{"formula": "Ag2ZnSiSe3S", "sg": "P1, No. 1", "xc": "DFT (r2SCAN)", "average distance between S and its 4 nearest neighbours [Å]": 2.393}
{"formula": "Cd5ZnTe3SSe2", "sg": "Cm, No. 8", "xc": "hybrid DFT (HSE06)", "average distance between S and its 4 nearest neighbours [Å]": 2.546, "average distance between Te and its 4 nearest neighbours [Å]": 2.796}
{"formula": "Cu2ZnIn2Se3S2", "sg": "Cm, No. 8", "xc": "DFT (r2SCAN)", "average distance between S and its 4 nearest neighbours [Å]": 2.371, "average distance between Se and its 4 nearest neighbours [Å]": 2.525}
{"formula": "Li2Ga2Se3S", "sg": "C2", "xc": "DFT (r2SCAN)", "average distance between S and its 4 nearest neighbours [Å]": 2.367, "average distance between Se and its 4 nearest neighbours [Å]": 2.478}
{"formula": "Ag2Ga2Te3S", "sg": "C2", "xc": "hybrid DFT (HSE06)", "average distance between S and its 4 nearest neighbours [Å]": 2.455, "average distance between Te and its 4 nearest neighbours [Å]": 2.719}
{"formula": "Na2ZnSnSe3S", "sg": "Cm, No. 8", "xc": "DFT (r2SCAN)", "average distance between S and its 4 nearest neighbours [Å]": 2.563, "average distance between Se and its 4 nearest neighbours [Å]": 2.672}
{"formula": "AgAlSeS", "sg": "I212121, No. 24", "xc": "hybrid DFT (HSE06)", "average distance between S and its 4 nearest neighbours [Å]": 2.431}
{"formula": "Cu2HgGeS3Se", "sg": "Cm, No. 8", "xc": "DFT (r2SCAN)", "average distance between S and its 4 nearest neighbours [Å]": 2.357}
{"formula": "MgCd3TeS2Se", "sg": "Pm, No. 6", "xc": "DFT (r2SCAN)", "average distance between S and its 4 nearest neighbours [Å]": 2.538, "average distance between Te and its 4 nearest neighbours [Å]": 2.779}
{"formula": "LiCuInAlTeS3", "sg": "P1, No. 1", "xc": "hybrid DFT (HSE06)", "average distance between S and its 4 nearest neighbours [Å]": 2.399}
{"formula": "Zn5Se2S2Te", "sg": "Imm2, No. 44", "xc": "DFT-PBEsol", "average distance between S and its 4 nearest neighbours [Å]": 2.344}